When TiNbWN3 [Pm, no. 6] is calculated with LDA, the DOS within ~0.4 eV of E_F is 0.236 states/eV per atom. We ran GFN1-xTB (tight binding) on SnSi9C2 [Cm] (-3% uniaxial strain along [010], other dimensions held) and found that its DOS within ~0.4 eV of E_F is 0.154 states/eV per atom, its energy difference ΔE with respect to the unstrained lattice is 8.766 meV/atom and its uniaxial stress (+ tensile, − compressive) is -5.103 GPa. When VO2 [I41/a, no. 88] (at the lattice parameters of NbO2) is calculated with GGA-PBE, the DOS within ~0.4 eV of E_F is 0.552 states/eV per atom, the spin polarisation near the Fermi level is 97.72 % and the highest spin moment of any atom is 1.085 μB. We ran PW91 on Hf3Co2Si3 [Cmcm, no. 63] (under biaxial strain of +2% in the (001) plane, other dimensions fixed) and found that its DOS within ~0.4 eV of E_F is 0.731 states/eV per atom. We ran r²SCAN on Ta3Mo3Co7 [R3m, no. 160] and found that its DOS within ~0.4 eV of E_F is 1.041 states/eV per atom. When NbVW2Ge4Si4 [Pmmm, no. 47] is calculated with GGA-PBEsol, the DOS within ~0.4 eV of E_F is 0.321 states/eV per atom. When IrPt3Ni4Si8 [Pm] (-0.8% uniaxial strain along [100]) is calculated with GGA-PBE, the DOS within ~0.4 eV of E_F is 0.270 states/eV per atom. We ran r²SCAN on Hf3NbO8 [Amm2, no. 38] (biaxially strained by +1.5% in the (001) plane) (remark: doubtful) and found that its DOS within ~0.4 eV of E_F is 0.296 states/eV per atom. When Cu [Fm-3m] is calculated with GGA-PBE, the DOS within ~0.4 eV of E_F is 0.318 states/eV per atom. We ran BLYP on AuCu5Sn6 [C2/m] (+1.5% biaxial strain in the (010) plane) and found that its DOS within ~0.4 eV of E_F is 0.387 states/eV per atom. When Ge7C [P3m1, no. 156] ([0001], [1-100] shear strain component = +4.5%) is calculated with GGA-PBE (remark: doubtful), the DOS within ~0.4 eV of E_F is 0.122 states/eV per atom. When SiMo4Ge7 [Pm] (+4.5% biaxial strain in the (001) plane) is calculated with GGA-PBEsol, the DOS within ~0.4 eV of E_F is 0.180 states/eV per atom, the energy difference ΔE with respect to the unstrained lattice is 62.09 meV/atom and the average in-plane normal stress (+ tensile, − compressive) is 13.38 GPa.